PET-OMat-S+D3(BJ) (machine-learned potential) run on MgVAsO2F8 (space group Cm) finished: Voigt–Reuss–Hill shear modulus = 13.00 GPa, VRH Young's modulus = 33.64 GPa, Poisson's ratio from the Hill-averaged bulk and shear moduli = 0.294